Simulation summary

hexagonal boron nitride, Mg_B–O_N pair, at the measured lattice, charge -1, spin 1/2, about Cs symmetry, nucleus: N with 3 B at 1.44 to 1.51 Å and 1 Mg at 2.29 Å, 1.51 Å from the atom with the most spin
functional: DFT-HSE06
¹⁴N Fermi contact hyperfine constant: 19.0 MHz
nitrogen-14 anisotropic hyperfine parameter (A∥ − a)/2: 2.04 MHz
site spin magnetisation (Voronoi-cell integration): 0.046 electrons
s-projected spin magnetization within the atom's PAW sphere: 0.006 electrons
p-projected spin magnetization within the atom's PAW sphere: 0.017 electrons

wurtzite AlN (P63mc), Sc on Al's site next to interstitial N, charge 0, spin 1/2, about Cs symmetry, nucleus: N with 4 Al at 1.87 to 1.90 Å, 2.74 Å from the atom with the most spin, mean of 2 alike
functional: PBEsol on HSE06 geometries
¹⁴N Fermi contact hyperfine constant: 8.96 MHz
nitrogen-14 anisotropic hyperfine parameter (A∥ − a)/2: 2.33 MHz
site spin magnetisation (Voronoi-cell integration): 0.045 electrons

GaN (gallium mononitride), Li_Ga–Sc_Ga pair, charge 0, spin 1, about Cs symmetry, nucleus: N with 3 Ga at 1.94 to 1.96 Å and 1 Li at 2.22 Å, with the most spin, mean of 2 alike
functional: DD-PBE0 on HSE06 geometries
¹⁴N Fermi contact hyperfine constant: 11.5 MHz
nitrogen-14 anisotropic hyperfine parameter (A∥ − a)/2: 16.6 MHz
C_Q(¹⁴N): 3.84 MHz
site spin magnetisation (Voronoi-cell integration): 0.710 electrons